Calculated properties

Crystal & Space group & Case & Functional & Remark & Result \\
\hline
alpha-quartz SiO2 & P3221 & Te on O's site, net spin 2 μB at charge +2 and 1 μB at charge +1, in a metastable form at charge +1 & DD-r2SCAN & such barriers missed their lab check, and real ones can be far lower & Marcus barrier for hole capture in charge state +1 2.10 eV \\
rock-salt TiN & Fm-3m & - & r2SCAN + Boltzmann transport & this method missed its lab check; the mean free path is too short for Boltzmann transport to be reliable & phonon-limited electrical resistivity at 295 K 16.4 μΩ-cm; phonon-limited electrical resistivity at 373 K 22.2 μΩ-cm; phonon-limited electrical resistivity at 673 K 42.7 μΩ-cm \\
N(CH$_{3}$)$_{3}$/Rh(111) & - & cell cross-section 1.01 nm^2 & rev-vdW-DF2 & - & φ (coverage 1.0 nm⁻²) 4.21 eV; adsorbate Bader charge, averaged over the adlayer, at 1.0 adsorbates/nm² 0.16 e; φ (coverage 2.0 nm⁻²) 3.48 eV; adsorbate Bader charge, averaged over the adlayer, at 2.0 adsorbates/nm² 0.09 e; φ (coverage 3.0 nm⁻²) 3.03 eV; adsorbate Bader charge, averaged over the adlayer, at 3.0 adsorbates/nm² 0.06 e \\
amorphous InGaZnO$_{4}$ (a-InGaZnO$_{4}$) & - & In atom (neighbours O at 2.09, 2.11, 2.17, 2.19 and 2.24 Å; nearest metal Ga at 2.93 Å; 2.75 Å from the defect) at interstitial H (charge 0; as H on metal; nearest metals Zn at 1.7 Å, Ga at 2.4 Å, In at 2.7 Å, Zn at 2.8 Å and Ga at 2.9 Å) & LAK on r2SCAN geometries & a learned potential made the glass; the structure isn't a minimum in HSE06; this form is never the stable one in HSE06 & local s spin magnetization inside the PAW sphere -0.002 electrons; on-site p spin magnetisation within the PAW radius -0.003 electrons; d-projected spin population within the atomic PAW sphere -0.001 electrons \\
(111) surface of germanium with every outermost atom terminated by a single hydrogen atom & - & etch step (*Ge)GeF3 + HF(g) → *GeH + GeF4(g) (HF breaking the last Ge-Ge back bond; once the site has reacted with 2 HF), supercell cross-section 1.25 nm² & rev-vdW-DF2//r2SCAN+rVV10 & not checked against measurements & adsorption energy E$_{ads}$ before reaction (negative = exothermic) -0.37 eV; ΔE$_{rxn}$ (separated reactants → separated products, best site found) 0.35 eV \\
cubic AlNi & Pm-3m & step (edge ∥ [011]) on the (100) surface (Al termination), step of single-layer height, not reconstructed, (5 -1 1) vicinal model, terrace width = 10.1 Å, energetically preferred edge termination (PBEsol, midpoint chemical potentials), lowest edge coordination number 7 at Al, step excess ΔN_Al = −1 per period with respect to bulk and terraces & PBEsol & such dipoles came out smaller than the few measured ones & step dipole moment per repeat unit (positive when it reduces the work function) -0.163 D \\
zinc-blende GaAs & - & Ga-site vacancy (V$_{\mathrm{Ga}}$), charge 0, spin 3/2, about C3v symmetry, nucleus: As with 4 Ga at 2.45 to 2.47 Å, 4.02 Å from the atom with the most spin, mean of 3 alike & HSE06 & rough, as it's sensitive to the k-mesh & C$_{Q}$(⁷⁵As) 17.2 MHz; asymmetry of the EFG tensor 0.12 \\
bare Ru(0001) & - & Si atom (bonded to H and 3 N) of intact adsorbed SiH(NMe2)3, coverage 0.99 per nm² & r2SCAN ΔSCF on r2SCAN+rVV10 geometries & its lab check passed, but had no case like this; at best metastable, as a reacted form is lower & E$_{B}$(Si 2p3/2) (E$_{F}$ = 0, calibrated to one experimental line) 102.18 eV \\
vapor-phase conversion of SiF$_{4}$ and SiH$_{3}$N(CH$_{3}$)$_{2}$ into SiF$_{3}$N(CH$_{3}$)$_{2}$ and SiH$_{3}$F by exchange of ligands & - & - & CCSD(T)//ωB97X-D3(BJ) & not checked against measurements & 298 K activation enthalpy for the singlet channel measured from the separated-reactant asymptote 45.1 kJ/mol \\
amorphous In-Zn-O with In:Zn = 2:1 & - & O atom (bonded to 3 In and 1 Zn; 2.97 Å from the defect) at an O vacancy (charge +2; the missing O was bonded to 3 In; nearest metals In at 2.2 Å, In at 2.4 Å, In at 2.6 Å, In at 3.2 Å and Zn at 3.3 Å) & r2SCAN & such values missed their lab check; a learned potential made the glass & nuclear quadrupole coupling constant C_Q of ¹⁷O -2.31 MHz; asymmetry η$_{Q}$ of the quadrupole coupling tensor 0.69 \\
polar orthorhombic (Pca21) HfO$_{2}$ with Y on 6.25% of the cation sites and compensating vacancies on 1.56% of the O sites & - & single-domain (111) epitaxial film at -3% in-plane biaxial strain, single Hf$_{30}$Y$_{2}$O$_{63}$ SQS, 1 ∥ long axis, 3 ∥ polarization defined relative to the fluorite phase & PBEsol & not checked against measurements & piezoelectric coefficient e$_{33}$ -1.89 C/m²; piezoelectric coefficient e$_{31}$ -0.73 C/m²; piezoelectric coefficient e$_{32}$ -1.55 C/m²; piezoelectric coefficient e$_{15}$ -0.03 C/m²; piezoelectric coefficient e$_{24}$ 0.82 C/m² \\
an isolated pair of neutral Li and In atoms & - & lowest electronic state found, spin-unrestricted & scalar-relativistic r2SCAN & - & S² expectation value at an internuclear distance of 1.4 Å 2.02; S² expectation value at an internuclear distance of 1.5 Å 2.02; S² expectation value at an internuclear distance of 1.6 Å 2.01; S² expectation value at an internuclear distance of 1.8 Å 2.01; S² expectation value at an internuclear distance of 2 Å 2.01; S² expectation value at an internuclear distance of 2.2 Å 2.01 \\